Ga4AsPSb2 [Pm] | DFT (PBE) (remark: doubtful) | Voigt–Reuss–Hill shear modulus: 35.23 GPa | modulus of elasticity (Hill average): 86.87 GPa | Poisson's ratio νH in the Hill approximation: 0.233 | empirically estimated Vickers hardness: 5.319 GPa | longitudinal sound speed in the polycrystalline material: 4.484 km s⁻¹ | transverse sound velocity vt of the polycrystalline aggregate: 2.646 km s⁻¹
beta′-AgCd | PET-OMAD-S (machine-learned potential) | Voigt–Reuss–Hill shear modulus: 16.27 GPa | modulus of elasticity (Hill average): 46.02 GPa | second-order elastic constant C11: 90.24 GPa | second-order elastic constant C12: 89.82 GPa | second-order elastic constant C44: 53.20 GPa | Poisson's ratio νH in the Hill approximation: 0.415
Ga3As2Sb [Pm, #6], using the Al3As2Sb cell parameters | MACE-MPA-0+D3(BJ) (machine-learned potential) | Voigt–Reuss–Hill shear modulus: 29.73 GPa | modulus of elasticity (Hill average): 77.32 GPa | Poisson's ratio νH in the Hill approximation: 0.301 | longitudinal sound speed in the polycrystalline material: 4.378 km s⁻¹ | transverse sound velocity vt of the polycrystalline aggregate: 2.338 km s⁻¹ | Debye temperature from elastic wave velocities: 267.8 K
ordered Cd0.5Zn0.5Te [I-42d, #122] | DFT (PBEsol) | Voigt–Reuss–Hill shear modulus: 18.86 GPa | modulus of elasticity (Hill average): 49.82 GPa | relative energy vs. the P3m1 polymorph: -20.27 meV atom⁻¹ | Poisson's ratio νH in the Hill approximation: 0.321 | longitudinal sound speed in the polycrystalline material: 3.492 km s⁻¹
Ag3CuCl2Br2 [R-3m, #166] | GFN1-xTB (tight binding) | Voigt–Reuss–Hill shear modulus: 11.93 GPa | modulus of elasticity (Hill average): 33.69 GPa | second-order elastic constant C11: 76.17 GPa | second-order elastic constant C12: 49.67 GPa | second-order elastic constant C13: 61.50 GPa
In2CS [P3m1] | DFT (LDA) (remark: doubtful) | Voigt–Reuss–Hill shear modulus: 33.01 GPa | modulus of elasticity (Hill average): 87.16 GPa | second-order elastic constant C11: 145.0 GPa | second-order elastic constant C12: 66.71 GPa | second-order elastic constant C13: 37.29 GPa | second-order elastic constant C33: 154.6 GPa
MnTa2NbO8 [Imm2, #44] | PET-OMat-S (machine-learned potential) (remark: not the ground state) | Voigt–Reuss–Hill shear modulus: 75.51 GPa | modulus of elasticity (Hill average): 199.8 GPa
ZrTa2IrCo8 [Cm, #8] | PET-OMat-S (machine-learned potential) | Voigt–Reuss–Hill shear modulus: 112.8 GPa | modulus of elasticity (Hill average): 287.2 GPa
Sr2PbTiO6 [P4/mmm, #123] | MACE-MPA-0 (machine-learned potential) | Voigt–Reuss–Hill shear modulus: 73.83 GPa | modulus of elasticity (Hill average): 186.4 GPa | second-order elastic constant C11: 250.9 GPa | second-order elastic constant C12: 70.74 GPa | second-order elastic constant C13: 70.17 GPa | second-order elastic constant C33: 254.8 GPa
CdHg4ZnS6 [Cm, #8] | Stillinger-Weber (force field) | Voigt–Reuss–Hill shear modulus: 26.17 GPa | modulus of elasticity (Hill average): 69.50 GPa | Poisson's ratio νH in the Hill approximation: 0.328 | longitudinal sound speed in the polycrystalline material: 3.900 km s⁻¹ | transverse sound velocity vt of the polycrystalline aggregate: 1.973 km s⁻¹ | Debye temperature from elastic wave velocities: 227.9 K
Sc2GaAlO6 [R3, #146] | DFT (PBEsol) | Voigt–Reuss–Hill shear modulus: 94.58 GPa | modulus of elasticity (Hill average): 245.9 GPa | second-order elastic constant C11: 357.8 GPa | second-order elastic constant C12: 161.2 GPa | second-order elastic constant C13: 129.1 GPa
ordered MgS0.5Se0.5 [P-4m2, #115] | AM05 | Voigt–Reuss–Hill shear modulus: 18.85 GPa | modulus of elasticity (Hill average): 50.47 GPa | second-order elastic constant C11: 82.19 GPa | second-order elastic constant C12: 29.35 GPa | second-order elastic constant C13: 44.89 GPa
SnSi5 [P3m1, #156], using the GeSi5 cell parameters | PET-MAD-S 1.6 (machine-learned potential) | Voigt–Reuss–Hill shear modulus: 44.72 GPa | modulus of elasticity (Hill average): 118.0 GPa | second-order elastic constant C11: 172.2 GPa | second-order elastic constant C12: 78.65 GPa | second-order elastic constant C13: 69.32 GPa | second-order elastic constant C33: 202.3 GPa
2H-gallium antimonide | DFT (PBE) (remark: doubtful) | Voigt–Reuss–Hill shear modulus: 26.50 GPa | modulus of elasticity (Hill average): 66.46 GPa | second-order elastic constant C11: 82.26 GPa | second-order elastic constant C12: 33.05 GPa | second-order elastic constant C13: 18.32 GPa | second-order elastic constant C33: 101.7 GPa [experimental value: GaSb (F-43m): shear modulus = 34 GPa (polycrystal, 298 K); GaSb (cubic, F-43m): Young's modulus = 76 GPa (298 K)]
Mg2SnGeO6 [R3] | MACE-MPA-0 (machine-learned potential) | Voigt–Reuss–Hill shear modulus: 80.55 GPa | modulus of elasticity (Hill average): 205.0 GPa | second-order elastic constant C11: 297.1 GPa | second-order elastic constant C12: 119.9 GPa | second-order elastic constant C13: 75.04 GPa | second-order elastic constant C33: 235.1 GPa
Sc3GaAs4 [P3m1, #156] | DFT (PBEsol) | Voigt–Reuss–Hill shear modulus: 8.47 GPa | modulus of elasticity (Hill average): 24.29 GPa | second-order elastic constant C11: 84.44 GPa | second-order elastic constant C12: 81.50 GPa | second-order elastic constant C13: 30.44 GPa | second-order elastic constant C33: 103.7 GPa
Ta2PtCu [P4/mmm, #123] | SevenNet-l3i5 (machine-learned potential) | Voigt–Reuss–Hill shear modulus: 35.58 GPa | modulus of elasticity (Hill average): 100.4 GPa | second-order elastic constant C11: 205.5 GPa | second-order elastic constant C12: 190.7 GPa | second-order elastic constant C13: 162.6 GPa | second-order elastic constant C33: 260.0 GPa
HfSe2 (hafnium diselenide) [P63/mmc, #194] | DFT (LDA) | Voigt–Reuss–Hill shear modulus: 17.73 GPa | modulus of elasticity (Hill average): 47.19 GPa | Poisson's ratio νH in the Hill approximation: 0.330
CaMgS2 [Fd-3m, #227] | PET-MAD-S 1.6 (machine-learned potential) | Voigt–Reuss–Hill shear modulus: 44.92 GPa | modulus of elasticity (Hill average): 110.9 GPa | maximum zone-centre phonon frequency ω_max of the modelled cell: 323.4 cm^-1 | energy difference ΔE with respect to the R-3m ordered configuration: 0.452 meV atom⁻¹ | Poisson's ratio νH in the Hill approximation: 0.234 | longitudinal sound speed in the polycrystalline material: 7.011 km s⁻¹
Y2GaAlO6 [R3, #146] | SevenNet-0+D3(BJ) (machine-learned potential) | Voigt–Reuss–Hill shear modulus: 78.61 GPa | modulus of elasticity (Hill average): 200.3 GPa | second-order elastic constant C11: 318.3 GPa | second-order elastic constant C12: 154.6 GPa | second-order elastic constant C13: 81.22 GPa | second-order elastic constant C33: 166.2 GPa
CoVAsO6 [Cc, #9] | SevenNet-l3i5 (machine-learned potential) | Voigt–Reuss–Hill shear modulus: 25.22 GPa | modulus of elasticity (Hill average): 65.02 GPa
Mo3Si5C8 [P3m1, #156] | PET-MAD-S 1.6 (machine-learned potential) | Voigt–Reuss–Hill shear modulus: 110.3 GPa | modulus of elasticity (Hill average): 281.7 GPa | second-order elastic constant C11: 375.2 GPa | second-order elastic constant C12: 119.7 GPa | second-order elastic constant C13: 119.6 GPa | second-order elastic constant C33: 434.6 GPa
Cr2VAs2I2 [C2/m] | MACE-MPA-0 (machine-learned potential) | Voigt–Reuss–Hill shear modulus: 16.85 GPa | modulus of elasticity (Hill average): 41.96 GPa
TiPtS4 [P-3m1, #164] | optB88-vdW | Voigt–Reuss–Hill shear modulus: 29.86 GPa | modulus of elasticity (Hill average): 73.64 GPa | second-order elastic constant C11: 157.8 GPa | second-order elastic constant C12: 43.54 GPa | second-order elastic constant C13: 19.84 GPa | second-order elastic constant C33: 37.35 GPa